DFT results

reaction Sc(CH3C(O)CHC(CH2)O)(acac)2* → Sc(acac)2* + CH3C(O)CHC(CH2)O* on Sc/Si-terminated ScSi(010) (axes c < a < b), acac: acetylacetonate
functional: optB88-vdW//rev-vdW-DF2
remark: the same calculation in rev-vdW-DF2 missed its lab check; the saddle has no imaginary mode on a rigid slab
forward activation barrier from the adsorbed reactant: 0.83 eV

added tin atom in amorphous silicon oxycarbide with 9% C and no H, q = +2 e, Fermi level in mid-gap, arithmetic mean over the global-minimum sites of the cells
functional: r²SCAN+rVV10 on r²SCAN geometries
remark: not checked against measurements; the glass is a bond-switching model
insertion energy relative to bulk Sn: 2.18 eV
solution energy relative to a free Sn atom: -1.21 eV

Ru (Fm-3m, cubic), (111)[1-10] shear loading, all other σ_ij = 0
functional: GGA-PBEsol
shear component of the Cauchy stress at an imposed shear strain of 1.4%: 2.17 GPa
shear component of the Cauchy stress at an imposed shear strain of 3.5%: 5.44 GPa
shear component of the Cauchy stress at an imposed shear strain of 7%: 11.3 GPa

intermediate of the gas-phase ligand exchange Mo((CH3)3CN)2(N(CH3)2)2 + AlH(CH3)2 → MoH((CH3)3CN)2(N(CH3)2) + Al(N(CH3)2)(CH3)2, total spin 0, having both the existing and the new bonds
functional: PW6B95-D3(BJ)//ωB97X-D3(BJ)
remark: not checked against measurements
H − H(separated reactants) at 298 K: -146.3 kJ/mol

α-Al2O3 (R-3c), interstitial Mn, charge +3, 2 unpaired electrons, no free-carrier scattering, 1e20 defects/cm³
functional: PBEsol (partly with r²SCAN force constants) + T-matrix and Boltzmann transport
remark: the same calculation in r2SCAN missed its lab check on dopants that give free carriers; the defect's scattering is probably a little low; leaves out scattering by the defect's spin or reorientation
lattice thermal conductivity perpendicular to the c axis at 300 K: 26.5 W/(m·K)
κ_ph(300 K) along c: 26.8 W/(m·K)

pristine AlN (10-10) facet, surface N atom (bonded to 3 Al, and to Si of the adsorbate; level with the adsorbate-free surface's top heavy atom; one of 2 alike) beside reacted Si2H6 (split into H4Si2 (on N) and 2 × H (on Al)), at a coverage of 1.08/nm²
functional: r²SCAN on r²SCAN+rVV10 geometries
remark: other products may be lower
ground-state Bader charge of N: -2.38 e
final-state Bader charge of N, including the core-hole charge: -1.78 e

gallium zinc oxide (amorphous, 1 Ga per 5 Zn), Zn atom (bonded to 4 O; to 5 O without the defect; 2.03 Å from the defect) at an O vacancy holding one H (charge +1; as H on metal; the missing O was bonded to 4 Zn; nearest metals Zn at 1.9 Å, Zn at 2.0 Å, Zn at 2.0 Å, Zn at 2.4 Å and Zn at 3.1 Å)
functional: r²SCAN
remark: not checked against measurements; a learned potential made the glass; without the cell's charged background, about 0.2 eV higher per unit of positive charge; with the core hole its sign may differ
initial-state Zn 1s core-level binding energy shift relative to the Zn average in the defect-free film: 0.19 eV
initial-state Zn 1s core-level shift (CLS) from the same atom's binding energy in the pristine structure: 0.38 eV

melt-quenched amorphous InGaZnO4 (quench rate 3 K/ps), O atom (neighbours Ga at 1.87 Å (which has 4 O), Zn at 2.09 Å (4 O), In at 2.15 Å (5 O), In at 2.27 Å (6 O); 2.25 Å from the defect) at an O vacancy (charge +2; the missing O was bonded to 2 In, 1 Ga and 1 Zn; nearest metals In at 2.0 Å, Zn at 2.1 Å, Ga at 2.3 Å, In at 2.8 Å and In at 2.8 Å)
functional: LAK with a full core hole on r²SCAN geometries
remark: such values missed their lab check; a learned potential made the glass; includes a lasting rearrangement of the glass
O K-edge XAS onset shift vs. the same atom in the defect-free structure: 0.41 eV
O K-edge XAS centroid shift vs. the same atom in the defect-free structure: -0.21 eV

non-polar orthorhombic (Pbcn) HfO2 with Ca on 3.12% of the cation sites and Ta on 6.25% of the cation sites, stress-free, one quasi-random Hf29Ta2CaO64 cell
functional: HSE06 on r²SCAN+rVV10 geometries
remark: not checked against measurements
energy relative to the polar orthorhombic Pca2_1 phase: -8.4 meV per formula unit

pristine In0.5Ga0.5As (110) facet, C atom (bonded to O and 2 C; one of 2 alike) of intact adsorbed acetylacetone (enol), at a coverage of 0.69/nm²
functional: HSE06 ΔSCF on r²SCAN+rVV10 geometries
remark: its lab check passed, but had no case like this; the alloy is an ordered stand-in; less sure, as electrons probably drifted into a level that the hole pulls down
C 1s BE (vs. E_vac of the adsorbate-free surface, one-point calibration to experiment): 292.11 eV

tetragonal (P42/nmc) Hf0.25Zr0.75O2 with Gd on 6.25% of the cation sites and compensating vacancies on 1.56% of the O sites, stress-free, one quasi-random Zr23Hf7Gd2O63 cell
functional: HSE
remark: the same calculation in r2SCAN+rVV10 missed its lab check
mean static relative permittivity at constant strain: 39.3
lowest eigenvalue of the clamped static dielectric tensor: 21.4
median principal value of the static relative permittivity tensor, constant strain: 45.0
largest principal static relative permittivity ε^S: 51.6

ordered In0.5Al0.5P (P-4m2, tetragonal), substitutional Cr on the Al site
functional: r²SCAN
Cr–P nearest-neighbour bond length for charge -2: 2.43 Å
displacement of Cr from the lattice site in charge state -2: 0.02 Å

substitutional carbon (C_O) near the interface in an amorphous HfO2-on-InGaZnO4 stack, both layers amorphous, within non-crystalline InGaZnO4, 3.7 Å from interface no. 2
functional: HISS
remark: one site in one model; shallow levels aren't counted; includes a wider rearrangement of the stack
stable charge state q at E_F = E_V (amorphous InGaZnO4): 6 e
stable charge state at the CBM of amorphous InGaZnO4: 4 e

free-standing (111) slab of polar orthorhombic (Pca21) ZrO2 with 6 cation layers, P ∥ c, 1 × (OH⁻ at +P, H⁺ at −P), 2 La_Zr + 1 V_O per 46 Å² cell, dopants in the +P surface cation layer
functional: r²SCAN+rVV10
remark: not checked against measurements
reaction energy for La doping that consumes hexagonal La2O3 and yields monoclinic ZrO2: -1.016 eV per La

amorphous mixed oxide of indium, gallium and zinc in the atomic proportions 3:1:1, In atom (bonded to 5 O; 3.37 Å from the defect) at an O vacancy (charge +2; the missing O was bonded to 2 In and 1 Ga; nearest metals Ga at 1.7 Å, In at 2.1 Å, In at 2.3 Å, In at 3.2 Å and Ga at 3.3 Å)
functional: HSE06 on r²SCAN geometries
remark: such values missed their lab check, which had only other elements; a learned potential made the glass
indium-115 quadrupolar coupling C_Q: -191 MHz

diamond-cubic Ge (Fd-3m), P on Ge's site next to S on Ge's site, in its lowest form at each charge
functional: HSE
shift of the defect formation energy on -1.5% hydrostatic volume change, q = +1, Fermi level pinned at the valence band maximum: 1 meV
shift of the defect formation energy on +1.5% hydrostatic volume change, q = +1, Fermi level pinned at the valence band maximum: -3 meV
strain-induced change in formation energy of the defect in charge state +1 with the Fermi level at the valence band maximum, most favourable orientation, (001) biaxial strain of -2%: 72 meV
strain-induced change in formation energy of the defect in charge state +1 with the Fermi level at the valence band maximum, most favourable orientation, (001) biaxial strain of +2%: 147 meV
formation enthalpy change of the defect in charge state +1 with uniaxial loading along [110] to -1% strain, preferred orientation, Fermi energy at the valence-band edge: 5 meV
formation enthalpy change of the defect in charge state +1 with uniaxial loading along [110] to +1% strain, preferred orientation, Fermi energy at the valence-band edge: -24 meV

Al3Nb (I4/mmm, tetragonal), substitutional Hf on the Al site, most favorable crystallographically distinct site, rich conditions limited only by the pure elements or spontaneous vacancies, no other intermetallics or compounds included
functional: r²SCAN
remark: not checked against measurements
heat of solution of bulk hafnium at the Nb-rich limit: 0.27 eV
heat of solution of bulk hafnium at the Al-rich limit: 0.91 eV

bare monoclinic HfO2(-111), ligand transfer O* + GeF4 → O-GeF3* + F*, which hands F to a top Hf atom (originally bonded to 6 O), 1.31 nm² cell
functional: rev-vdW-DF2//r²SCAN+rVV10
remark: not checked against measurements; a higher saddle may lie on the way; the saddle covers only a later part of the step; the saddle covers only part of the step
transition-state energy relative to the final state, E_TS − E_FS: 0.00 eV

amorphous In-Zn oxide (In:Zn = 1:5), Zn atom (bonded to 5 O at 1.98 to 2.23 Å), defect-free, quenched sample 5
functional: r²SCAN with semicore states
remark: such values missed their lab check; a learned potential made the glass
⁶⁷Zn C_Q: 14.9 MHz

bare CoSi2(111), ending in a Si-Co-Si trilayer, ordered monolayer of the thiol C10H5F17S (R-SH → RS* + ½ H2, R = 1H,1H,2H,2H-perfluorodecyl), surface density 2.34 molecules per nm², 2 in each cell
functional: optB88-vdW on rev-vdW-DF2 geometries
remark: this kind of calculation missed its lab check; such changes were mostly too negative; noisy by about 0.05 eV
change in work function after coating (Δφ): -0.31 eV

α-cristobalite SiO2(101) surface with 4.9 single silanol groups/nm², reaction O-La(iPrCp)2* + H2O + H2O → O-La(iPrCp)(OH)* + iPrCpH + H2O (co-reactant's ligand exchange; following O-H* + La(iPrCp)3 → O-La(iPrCp)2* + iPrCpH; the grafted La is bonded to two O and two OH of the surface), simulation box cross-sectional area: 1.63 nm2
functional: r²SCAN+rVV10
d(La–O) of the new bond in the product: 2.24 Å

amorphous In-Ga-Zn oxide (In:Ga:Zn = 10:1:1), O atom (bonded to 2 In and 1 Ga; to 3 In and 1 Ga without the defect; 1.56 Å from the defect) at an O vacancy (charge +2; the missing O was bonded to 2 In and 1 Ga; nearest metals Ga at 1.3 Å, In at 2.4 Å, In at 2.5 Å, Zn at 2.9 Å and In at 3.3 Å)
functional: LAK on r²SCAN geometries
remark: such values missed their lab check; a learned potential made the glass; includes a lasting rearrangement of the glass
C_Q(¹⁷O): 3.87 MHz

substitutional W (on Ti) at the (131) twin interface in Strukturbericht C54 TiSi2, 1.37 solute atoms nm⁻², cell setting with a shortest and c longest
functional: r²SCAN + Landauer transport
remark: this method missed its lab check on pure metals' clean boundaries; the solute hardly binds there; the solute's site lies off the boundary plane; may not be converged
excess specific resistance relative to the clean boundary: 0.27 fΩ m²
RA product: 2.21 fΩ m²
average reflection probability R: 57.9 %
specific Landauer conductance (per unit area): 0.2623 ×10¹⁵ S/m²

rutile GeO2 (P4_2/mnm, tetragonal), substitutional Al on the Ge site neighboring substitutional Al on the Ge site, charge -1, spin 1/2, about Cs symmetry, nucleus: Al with 6 O at 1.84 to 1.97 Å, part of the defect, 1.97 Å from the atom with the most spin
functional: DD-PBE0 on HSE06 geometries
remark: the isotropic part lacks core polarization
isotropic ²⁷Al HFCC: -14.9 MHz
²⁷Al dipolar hyperfine coupling b (A_∥ = a_iso + 2b): 0.96 MHz

aqueous cleavage of the Ge-Ge bond of GeH2-Ge on an edge of a ten-atom cage cut from germanium and capped with H, as on a (100) face (a cluster model of germanium) by HF2⁻, direct reaction in 1 M etchant without forming an adduct, 3 extra explicit solvent waters
functional: ωB97M-V/C-PCM//B3LYP-D4
remark: this method missed its lab check
Gibbs free energy of the reactant complex relative to the separated reactants at 25 °C: 40.9 kJ/mol
G_rel of the intermediate after bond scission and attachment of a new group to the center (25 °C, reference: separated reactants): 131.4 kJ/mol
TS2 free energy referenced to the free reactants (H-transfer step, T = 25 °C): 139.9 kJ/mol
Gibbs free energy of the product complex relative to the separated reactants at 25 °C: 62.4 kJ/mol

isolated Pt(ads) on biaxially strained Cu(110) (ε = −3%, compressive)
functional: GGA-PBEsol
remark: the same calculation in r2SCAN+rVV10 missed its lab check on metal adatoms; the adatom is metastable, as it's lower once it enters or rearranges the surface
adatom adsorption energy E_ads (gas-phase atom as zero, negative if bound): -6.051 eV

F_O defect in a-In-Ga-O (In/Ga = 1/1), relative to half a molecule each of F2 and O2, electron chemical potential at the CBM, O site with original nearest neighbours Ga at 1.84, 1.84 Å and In at 2.18 Å
functional: HISS
remark: a learned potential made the glass; not checked against measurements; one site in one model; includes a lasting rearrangement of the glass
formation energy at charge +1: -0.04 eV

atomic Ni adsorbed on Ni-terminated δ-Ni2Si(100) (axes b < a < c) precovered with 1.9 PF3 per nm², slab area 1.05 × 10⁻¹⁴ cm² per cell
functional: r²SCAN+rVV10//rev-vdW-DF2
remark: the same calculation in rev-vdW-DF2 missed its lab check on clean surfaces
formation energy against Ni(s): 0.21 eV
weakening of adsorption relative to the clean surface (positive if weaker): 0.01 eV

gas-phase protolysis PtH(MeCp)(CH3)2 + H2 → PtH2(MeCp)(CH3) + CH4
functional: PBE0-D3(BJ)//ωB97X-D3(BJ)
remark: the same calculation in ωB97M-V missed its lab check on transition metals' reaction enthalpies
298 K reaction enthalpy: -79.8 kJ/mol

indium zinc oxide (amorphous, 2 In per 1 Zn), O atom (bonded to 2 In and 2 Zn; 3.15 Å from the defect) at interstitial H (charge -1; as H on metal; nearest metals In at 1.8 Å, In at 1.9 Å, Zn at 2.9 Å, In at 3.0 Å and In at 3.2 Å)
functional: r²SCAN
remark: not checked against measurements; a learned potential made the glass; usually not the lowest form at this charge; without the cell's charged background, about 0.2 eV higher per unit of positive charge; with the core hole its sign may differ
initial-state O 1s core-level binding energy shift relative to the O average in the defect-free film: 0.36 eV
initial-state O 1s core-level shift (CLS) from the same atom's binding energy in the pristine structure: 0.13 eV

silicon-rich amorphous SiN:H containing 13 at.% hydrogen (modeled as Si52N56H16), reaction Si-Si + HCl → Si-Cl + H-Si of one molecule with one Si-Si bond, selected typical bond: 2.44 Å, target Si coordination: 3 N and 1 Si, leaving Si coordination: 3 N and 1 Si, angles to the bond at the leaving atom: 90°, 114°, 119°
functional: PBE0-D3(BJ) on r²SCAN+rVV10 geometries
remark: barely checked against measurements; the glass is a bond-switching model; probably about 0.2 eV too low, to judge by coupled cluster on molecules
barrier height ΔE‡ relative to the infinitely separated molecule and glass: 3.57 eV
transition-state energy above the molecule's lowest state beside the bond: 0.09 eV

amorphous mixed oxide of indium, gallium and zinc in the atomic proportions 1:1:2, In atom (bonded to 6 O; 2.90 Å from the defect) at an O vacancy holding two H (charge +2; as one H on metal and a hydroxyl; the missing O was bonded to 2 In and 2 Zn; nearest metals Zn at 1.9 Å, In at 2.2 Å, In at 2.5 Å, Zn at 2.6 Å and Ga at 3.3 Å)
functional: LAK on r²SCAN geometries
remark: such values missed their lab check, which had only other elements; a learned potential made the glass
indium-115 quadrupolar coupling C_Q: 226 MHz